HSE06 ΔSCF on r²SCAN+rVV10 geometries predicts that a surface Zr atom (bonded to 6 O, and to O of the adsorbate; 1.3 Å below the adsorbate-free surface's top heavy atom) beside the adsorbed product of the step O-HfCl3* + H2O → O-HfCl2(OH)* + HCl (earlier: HfCl4 binds at O-H and loses Cl as HCl) on hydroxylated (-111) face of monoclinic-phase ZrO2 bearing 4.5 bridging OH groups per square nanometer (coverage 0.75 per nm²) (remark: its lab check passed, but had no case like this; its calibration, in a metal, may not carry over; the product may have lower forms; less sure for a transition metal in a compound) has a core-level Zr 3d5/2 binding energy (from the vacuum level of the adsorbate-free surface, calibrated to one measured line) of 186.24 eV.
r²SCAN gives B substituting for Si at the (110) twin boundary in MnP-type NiSi (1.47 solute atoms per nm²) (remark: not checked against measurements) a segregation energy from the same sort of site in bulk NiSi (negative if bound) (most stable site) of -0.39 eV.
r²SCAN with semicore states gives a Ga atom (bonded to 4 O at 1.85 to 1.89 Å) in a-InGaZnO4 (low density, 5.53 g/cc) (defect-free, quenched sample 2) (remark: such values missed their lab check; a learned potential made the glass) a quadrupole coupling C_Q of ⁷¹Ga of -11.7 MHz.
harmonic transition-state theory on rev-vdW-DF2 predicts that the reaction SiI2CH3* → CH3* + SiI2* on Si-terminated NbSi2(10-12) (remark: this method missed its lab check on barriers; the surface itself rearranges) has a log10 of the backward rate constant in s⁻¹ (300 °C, per site at unit coverages) of 2.2.
r²SCAN+rVV10 predicts that C2H4 adsorbate on a hydroxylated TiO2(001) anatase surface with a terminal OH coverage of 4.7 per nm² (coverage 0.78 per nm², intact) (remark: the real surface's reconstruction is left out) has a net Bader charge on the adsorbate of 0.05 e and a vacuum level shift on adsorption of -0.15 eV.
rev-vdW-DF2 gives Si-terminated IrSi(011) with adsorbed cyclo[C(CH2CH3)(SiH3)CHCHCHCH] (axes b < a < c) a shortest bond from adsorbate C to surface Si of 1.93 Å, a shortest bond from adsorbate C to surface Ir of 2.30 Å, a longest C-C bond length within the adsorbate of 1.57 Å, a C-Si bond length within the adsorbate of 1.92 Å and a Si-H bond length within the adsorbate of 1.49 Å.
ωB97M-V/SMD//B3LYP-D4 with no outer waters predicts that aqueous-phase [Zn(C4H2O4)(H2O)5] (octahedral, singlet, ligand bound by 1 carboxyl O; ligand, in any protonation state: maleate) has a HOMO energy of -9.481 eV, a LUMO energy (may be a diffuse state) of 0.454 eV, a continuum solvation energy of -242.7 kJ/mol and a dipole moment of 19.02 D.
HSE06-D3(BJ)//r²SCAN+rVV10 predicts that the ligand transfer F* + SOCl2 → Cl* + SOFCl, which hands Cl to a top Hf atom (originally bonded to 5 F and 1 O) on amorphous HfO2 with 6.7 F per nm² (1.19 nm² cell) (remark: not checked against measurements; one patch of a glass that a learned potential made; the surface is metastable, as it has a lower form) has an adsorption energy before reaction (negative if bound) of -1.07 eV, a reaction energy (from the separated reactants to the separated products) of 0.12 eV, a reaction energy (from the separated reactants to the adsorbed products, before desorption) of -0.05 eV and a desorption energy of the gaseous product of 0.17 eV.
rev-vdW-DF2//r²SCAN+rVV10 gives the etch reaction GaF3(s) + 3 CH4(g) → Ga(CH3)3(g) + 3 HF(g) of bulk solid GaF3 (R-3c) (remark: only r2SCAN+rVV10 has a lab check's verdict) an overall reaction energy per atom removed of 5.06 eV.
rev-vdW-DF2 gives pseudomorphic W on Mg(0001) (remark: the same calculation in r2SCAN+rVV10 missed its lab check on wetting) an energy per atom to add monolayer 1 from the unstrained bulk metal (negative if it wets) of 3.08 eV, an energy per atom to add monolayer 2 from the unstrained bulk metal of -0.52 eV, an energy per atom to add monolayer 3 from the unstrained bulk metal of 1.07 eV, a change in surface energy from the first monolayer, against the bulk metal of 5.60 J/m², a binding energy per atom of the first monolayer against free atoms (positive if bound) of 5.66 eV and an energy per atom to bury the first monolayer under the substrate's top layer of -1.09 eV.
binary-encounter-Bethe (BEB) theory on Hartree-Fock orbitals with an ωB97M-V threshold gives gaseous BEt3 (name: triethylborane) (remark: not checked against measurements) an electron-impact ionization rate coefficient (Maxwellian electrons, kT = 2 eV) of 3.3e-16 m³/s, an electron-impact ionization rate coefficient (Maxwellian electrons, kT = 3 eV) of 3e-15 m³/s, an electron-impact ionization rate coefficient (Maxwellian electrons, kT = 5 eV) of 2.2e-14 m³/s and an electron-impact ionization rate coefficient (Maxwellian electrons, kT = 10 eV) of 1.2e-13 m³/s.
transition-state theory on ωB97M(2)//PBE0-D3(BJ) gives the gas-phase reaction TiHI3 → TiI2 + HI (remark: not checked against measurements; the functionals disagree widely; the products need a change of spin) a log10 of the high-pressure rate constant in s⁻¹ (200 °C) of -9.5, a log10 of the high-pressure rate constant in s⁻¹ (300 °C) of -5.3 and a log10 of the high-pressure rate constant in s⁻¹ (400 °C) of -2.4.
PBEsol gives polar orthorhombic (Pca21) HfO2 with Nd on 6.25% of the cation sites and compensating vacancies on 1.56% of the O sites ((111) film at +2% biaxial strain, one quasi-random Hf30Nd2O63 cell) (remark: not checked against measurements) a mean static permittivity (at fixed strain) of 26.5, a static permittivity normal to the film (at fixed strain) of 24.6, a mean optical permittivity of 5.08, a static permittivity along the long axis a (at fixed strain) of 22.0, a static permittivity along b (at fixed strain) of 28.1 and a static permittivity along the polar axis c (at fixed strain) of 29.5.
r²SCAN predicts that interstitial Ir in α-Al2O3 (R-3c) (net spin 1 μB at charge 0 and 0 μB at charge -1, in a metastable form at charge 0) (remark: one charge is never the lowest (negative U); such values missed their lab check) has a relaxation energy (charge 0, from the geometry of charge -1) of 1.68 eV, a Huang Rhys factor (charge 0, from the geometry of charge -1) of 59, an effective phonon energy (charge 0, along the 0/-1 configuration coordinate) of 23 meV, a relaxation energy (charge -1, from the geometry of charge 0) of 1.54 eV, a Huang Rhys factor (charge -1, from the geometry of charge 0) of 51 and an effective phonon energy (charge -1, along the 0/-1 configuration coordinate) of 24 meV.
r²SCAN-D4//ωB97X-D3(BJ) gives the gas-phase silylation B(CH3)3 + Si2H6 → CH3B(CH3)SiH3 + SiH3CH3 (remark: not checked against measurements) an activation enthalpy at 298 K (from separated reactants, singlet path) of 156.6 kJ/mol.
transition-state theory on RPBE with r²SCAN+rVV10's prefactor gives a single Mo adatom on Cu(111) with Mg in a quarter of its top layer (remark: not checked against measurements; the added element's arrangement is assumed; the prefactor is assumed, and may be tenfold off) a rate per path of exchange with a surface atom (25 °C) of 3.3 s⁻¹, a rate per path of exchange with a surface atom (100 °C) of 820 s⁻¹, a rate per path of exchange with a surface atom (250 °C) of 450000 s⁻¹ and a rate per path of exchange with a surface atom (400 °C) of 1.5e+07 s⁻¹.
PBEsol predicts that the C_i defect in RhSi (#62) (remark: not checked against measurements) has a formation energy relative to that of C's most stable site (extreme Rh-rich limit, where a native defect costs no energy) of 1.69 eV, a formation energy relative to that of C's most stable site (extreme Si-rich limit, where a native defect costs no energy) of 1.00 eV and a formation energy relative to that of C's most stable site (chemical potentials midway between their two extremes) of 0.18 eV.
harmonic transition-state theory on rev-vdW-DF2 predicts that the reaction Al(Me-amd)(CH3)* → Al(CH3)* + Me-amd* on Ni(111) (Me-amd: N,N'-dimethylacetamidinate) (remark: this method missed its lab check on barriers) has a log10 of the forward rate constant in s⁻¹ (200 °C) of 8.3, a log10 of the forward rate constant in s⁻¹ (300 °C) of 9.2, a log10 of the forward rate constant in s⁻¹ (400 °C) of 9.9 and a log10 of the backward rate constant in s⁻¹ (300 °C, per site at unit coverages) of 9.6.
r²SCAN+rVV10//rev-vdW-DF2 predicts that AlH3(N(CH3)3) adsorbed on Al-terminated θ-CuAl2(001) precovered with 8.2 Cl per nm² (1.46 nm² cell) (remark: the same calculation in rev-vdW-DF2 missed its lab check on clean surfaces; the surface itself rearranges) has an adsorption energy (negative if bound) of -2.32 eV.
LC-ωPBE-D3(BJ)/SMD//B3LYP-D4 predicts that the aqueous oxidation of the Si-Si bond of Si(OH)3-SiH3 (a cluster model of silicon) by H2O2 with H3O⁺ (3 further explicit waters, etchant at 1 mol/L, its parts already together, multistep oxidation) (remark: this method missed its lab check) has a Gibbs energy of the reactant complex relative to the separated reactants (25 °C) of 17.1 kJ/mol, a Gibbs energy of the first transition state relative to the separated reactants (Si-O forms and 2 H transfers, 25 °C) of 65.3 kJ/mol, a Gibbs energy of the intermediate relative to the separated reactants (adduct, 25 °C) of 62.0 kJ/mol, a Gibbs energy of the second transition state relative to the separated reactants (Si-O forms, Si-Si breaks, O-O breaks and 2 H transfers, 25 °C) of 107.2 kJ/mol and a Gibbs energy of the product complex relative to the separated reactants (25 °C) of -533.3 kJ/mol.
HSE06 (partly with r²SCAN force constants) + T-matrix and Boltzmann transport predicts that the Zr_C defect in cubic diamond (C) (neutral) (remark: the same calculation in r2SCAN missed its lab check; from a small supercell, whose images affect the defect strongly) has a threshold defect concentration (lowering the lattice thermal conductivity at 300 K by 10%) of 8.6e+17 cm⁻³ and a threshold defect concentration (lowering the lattice thermal conductivity at 300 K by 50%) of 1.3e+19 cm⁻³.
LC-ωPBE-D3(BJ)/SMD//B3LYP-D4 predicts that Ti–N bond breaking by HF2⁻(aq) in the Ti(OH)3-NHTi(OH)3 cluster model of an oxidized Ti nitride surface (3 further explicit waters, etchant at 1 mol/L, a path on which the metal first binds the new group) (remark: this method missed its lab check; includes the metal's uptake of water; the metal may hold too few waters; forms with a further bridge, which can be much lower, were left out) has a Gibbs energy of the reactant complex relative to the separated reactants (25 °C) of -0.4 kJ/mol, a Gibbs energy of the first transition state relative to the separated reactants (Ti-F forms, 25 °C) of 12.6 kJ/mol, a Gibbs energy of the first intermediate relative to the separated reactants (with the bond whole and a new group other than water on the metal, 25 °C) of -43.4 kJ/mol, a Gibbs energy of the second transition state relative to the separated reactants (Ti-F forms, 25 °C) of -31.8 kJ/mol, a Gibbs energy of the second intermediate relative to the separated reactants (with the bond whole and a new group other than water on the metal, 25 °C) of -81.2 kJ/mol and a Gibbs energy of the third transition state relative to the separated reactants (Ti-N breaks, 25 °C) of -37.3 kJ/mol.
ωB97M-V//ωB97X-D3(BJ) predicts that the gas-phase EI fragmentation pathway GeH(SiH3) + e⁻ → Ge(SiH3) + H⁺ + 2e⁻ (remark: not checked against measurements) has a thermochemical threshold energy at 0 K of 16.33 eV.
HSE06-D3(BJ)//r²SCAN+rVV10 predicts that the etch step (*N)SnF3 + HF(g) + H2O(g) → *NH + H2O(g) + SnF4(g) (HF breaking the last Sn-N back bond, with H2O as the proton's relay; once the site has reacted with 2 HF; Sn in place of the reacting Si atom; the site also has a dative bond to *NH; the site also has a dative bond to *NH2) on β-Si3N4(0001) slab capped with 6.0 NH2/nm² and 6.0 NH/nm² (1.50 nm² cell) (remark: r2SCAN+rVV10 missed its lab check on barriers; a higher saddle may lie on the way; the saddle covers only part of the step) has an activation barrier (from the adsorbed state) of 1.45 eV, a transition-state energy (relative to the separated reactants) of 0.23 eV, a reverse barrier (from the adsorbed products) of 1.75 eV and an overall barrier (largest rise from any state to a later one, desorption included) of 2.99 eV.